{"compound": "Nb2SeS3Br4", "space_group": "Cm", "system": "2D sheet, thickness 1 layer", "method": "r2SCAN+D3(BJ)", "remark": "doubtful", "directionally averaged hole effective mass (harmonic mean) [m_e]": 3.710}
{"compound": "Zn3CdTe2Se2", "space_group": "Cmm2", "method": "r2SCAN meta-GGA", "directionally averaged hole effective mass (harmonic mean) [m_e]": 0.250, "excess enthalpy over a mechanical mixture of P-43m Zn3CdTe4 and P-43m Zn3CdSe4 [meV atom⁻¹]": 21.89}